Calculations on AgAuAl2Se4 (I-4, No. 82) with HISS yield a mean electron mass of 0.16 m_e.
Calculations on SrAs2Sc2O7 (R32, No. 155) with DFT (PBEsol) (remark: doubtful) yield a mean electron mass of 5.68 m_e.
With WC, we obtain for Mg4ZnCdS6 (C2/m, No. 12) (remark: doubtful) a mean electron mass of 0.30 m_e.
With DFT (PBEsol), we obtain for Sr4AlGa3O10 (Fmm2, No. 42) a mean electron mass of 0.27 m_e.